Computed values

We ran r²SCAN+rVV10 on ScNi4Au (F-43m) and found that its N(E) within ~0.4 eV of E_F is 0.973 states/eV per atom.

We ran PBEsol on BiCaBa2O6 (R-3) and found that its N(E) within ~0.4 eV of E_F is 0.824 states/eV per atom.

When a neutral Sr vacancy in Sr2AgCu3Sb4 (P-4m2) (40-atom cell) is calculated with HSE03, the N(E) within ~0.4 eV of E_F is 0.311 states/eV per atom.

We ran r²SCAN+D3(BJ)+SOC on a substitutional W dopant (11-fold site) in ω-titanium (1 in 48) and found that its N(E) within ~0.4 eV of E_F is 1.041 states/eV per atom.

We ran PBEsol on a neutral missing Sn atom (next to 1 Ni, 4 Pd and 4 Sn) in Sn6NiPd3 (P21/c) (40-atom cell) and found that its N(E) within ~0.4 eV of E_F is 0.446 states/eV per atom.

We ran GAM on Ga6Pu (P4/nbm) (remark: not the ground state) and found that its N(E) within ~0.4 eV of E_F is 1.192 states/eV per atom, its spin polarization P close to the Fermi level is 71.73 % and its maximum spin magnetic moment on a single atom is 5.388 μ_B.

We ran PBEsol on a neutral U vacancy in UVC2 (Pnma) (32-atom cell) (remark: doubtful: the average over energy may be far from the value at the Fermi level itself, and can even change the other way) and found that its N(E) within ~0.4 eV of E_F is 0.874 states/eV per atom.

When a neutral missing Rh atom (site 2 of 2) in ZnRh2Ir (I-4m2) (32-atom cell) is calculated with r²SCAN+SOC, the N(E) within ~0.4 eV of E_F is 0.867 states/eV per atom.

When TiHf4CN4 (I4/m) is calculated with HSEsol, the N(E) within ~0.4 eV of E_F is 0.276 states/eV per atom.

When Fe on the Mo site (site 2 of 2) in ReMo2ZrS8 (Pmm2) (1 in 4) is calculated with HISS, the N(E) within ~0.4 eV of E_F is 0.183 states/eV per atom.

When Ge on the Al site (site 1 of 4) in Al8LaMg3 (P3m1) (12.5% Ge) is calculated with optB88-vdW, the N(E) within ~0.4 eV of E_F is 0.450 states/eV per atom.

When Pb substituting for Sn in La2YSn (P4/mmm) (25% Pb) is calculated with LDA, the N(E) within ~0.4 eV of E_F is 1.268 states/eV per atom.